Ba3AsN (P63/mmc) by r2SCAN+rVV10 → total magnetic moment per atom 0.0 Bohr magnetons per atom
TiIn2O5 (C2, #5) by optB86b-vdW → total magnetic moment per atom 0.0 Bohr magnetons per atom
PtCaAs (P63/mmc, #194) by r²SCAN → total magnetic moment per atom 0.0 Bohr magnetons per atom
alpha-MgCl2 (R-3m, #166) by optB86b-vdW → total magnetic moment per atom 0.0 Bohr magnetons per atom
Ga2Mg2CaN4 (Cm, #8) by r²SCAN → total magnetic moment per atom 0.0 Bohr magnetons per atom
VAlO4 (Cmcm, #63) by r2SCAN+rVV10 → total magnetic moment per atom 0.0 Bohr magnetons per atom
AcAsS (P4mm) by r2SCAN+D4 → total magnetic moment per atom 0.0 Bohr magnetons per atom
RbLiHfTe3 (Pnma) by r²SCAN → total magnetic moment per atom 0.0 Bohr magnetons per atom
Ti2Cu2CsTe8 (Cm, #8) by r2SCAN+rVV10 → total magnetic moment per atom 0.0 Bohr magnetons per atom
TiNa2O3 (C2/c, #15) by r2SCAN+rVV10 → total magnetic moment per atom 0.0 Bohr magnetons per atom
MgSe2C2N2 (C2/m, #12) by r2SCAN+rVV10 → total magnetic moment per atom 0.0 Bohr magnetons per atom
Ga3AlS4 (P21/m) by r²SCAN → total magnetic moment per atom 0.0 Bohr magnetons per atom